compound & symmetry & case & method & remark & result \\
\hline
magnesium zinc fluoride MgZnF$_4$ & P$\bar{4}$2$_1$m & - & r²SCANh & - & computed band gap 6.57 eV \\
PdCoIr2Si8 & Cmmm & Fe substituting for Ir, 1 in 4 & LDA & - & density of states within about 0.4 eV of the Fermi level 0.329 states/eV per atom \\
copper tin oxide CuSnO$_2$ & P4mm & 2D sheet, layer count 2 & rev-vdW-DF2 & - & cleavage energy 0.27 J/m2 \\
indium antimonide (InSb) & - & (110)-cut slab, ~9 Å thick, outermost Sb replaced by P & PBEsol & - & computed band gap 0.55 eV \\
cadmium titanium tin oxide Cd$_2$TiSnO$_6$ & R3 & - & BLYP & - & transverse speed of sound in a polycrystal 2.663 km/s; elastic Debye temperature 375.4 K \\
TaVSn$_2$S$_6$TeSe & P3m1 & - & r2SCAN & doubtful: it includes the strain energy of another functional's geometry & formation energy -0.68 eV/atom \\
nickel monoaluminide (NiAl) & R$\bar{3}$m & (10$\bar{1}$0) surface, slab thickness = 5.5 Å & PBE & - & density of states within about 0.2 eV of the Fermi level 0.737 states/eV per atom \\
Hf2TiN3 & Immm & (001) surface, 4.7 Å film & PET-MAD-S 1.6 (machine-learned potential) & - & surface energy 3.13 J/m2 \\
TiSSe & R3m & 2D sheet, 1 ML & PBE+D3(BJ) & - & mean distance to the nearest neighbour 2.472 Å; height between the outermost atoms 3.127 Å; lattice constant a 3.377 Å \\
Al$_6$P$_4$AsSb & Cm & Se-for-P substitution (site 2 of 4), substitution level 1/12 & PBEsol & - & substitution energy 0.57 eV \\
Ge4H & - & sheet, with Cl for the outermost H & HSE06 & - & electron affinity 5.60 eV \\
Zr-Al compound Zr$_4$Al$_3$ & Cmmm & neutral Zr-on-Al antisite defect, 28-atom supercell, Al-rich conditions & rSCAN & doubtful: it includes the strain energy of another functional's geometry & formation energy 3.18 eV \\
PbSiGe2 & R3m & - & PET-OMat-S (machine-learned potential) & - & volume 27.3 Å³/atom \\
chalcopyrite copper gallium diselenide(110) surface & - & slab thickness = 7.9 Å & MS2 & doubtful: it includes the strain energy of another functional's geometry & surface energy 0.38 J/m2 \\
tantalum niobium carbide TaNbC & P3m1 & - & r2SCAN & - & lattice constant a 3.123 Å; lattice constant c 4.964 Å \\
hafnium vanadium oxide HfVO$_4$ & Cmmm & - & PBEsol & - & largest spin moment on one atom 0.819 μB \\
C$_4$Si & R$\bar{3}$m & neutral C-on-Si antisite defect, 70-atom supercell, C-rich conditions & PET-OMat-S (machine-learned potential) & - & formation energy 1.76 eV \\
Al$_7$PAs$_6$ & R3m & neutral P-on-As antisite defect (site 3 of 6), supercell size: 56 atoms & PBE & - & mean outward shift of the defect site's first shell of neighbours -0.059 Å; largest shift of a host atom 0.073 Å \\
TiRe & Cmmm & (010) surface, 13.7 Å film & PBE & - & mean distance to the nearest neighbour 2.648 Å; distance between the film's outermost nuclei 11.58 Å; shortest distance between two atoms 2.622 Å \\
Ge5Si2 & P-1 & neutral O interstitial, 28-atom cell & PBEsol & - & largest shift of a host atom 0.445 Å \\
CsSbO$_2$(001) surface & C2/c & slab thickness = 4.7 Å & HSE06@PBE & - & ionization potential 5.25 eV \\
wurtzite indium nitride(10$\bar{1}$0) surface & - & slab thickness = 12.4 Å & RPBE & doubtful: it includes the strain energy of another functional's geometry & surface energy 1.11 J/m2 \\
GeSi4C5 & P3m1 & neutral Ge-on-Si antisite (site 4 of 4), 40-atom cell, from the pure elements & PET-OMAD-S (machine-learned potential) & - & formation energy 1.34 eV \\
hafnium nitride Hf$_8$N$_5$ & P$\bar{4}$m2 & neutral Hf vacancy (site 2 of 4), 26-atom supercell, Hf-rich conditions & PBEsol & - & formation energy 3.08 eV \\